DFT results

HSE06 ΔSCF on r²SCAN geometries gives a Ga atom (with a share of the trapped electrons; neighbours O at 1.85, 1.86 and 1.93 Å; nearest metal In at 2.73 Å; 1.71 Å from the defect) at an O vacancy (charge 0; the missing O was bonded to 2 In and 1 Ga; nearest metals In at 1.4 Å, Ga at 1.7 Å, In at 2.2 Å, Ga at 3.7 Å and Ga at 3.7 Å) in amorphous-phase InGaZnO4 (remark: not checked against measurements; a learned potential made the glass) a core-level Ga 2p binding-energy shift (relative to its element's mean in the defect-free film) of -0.04 eV.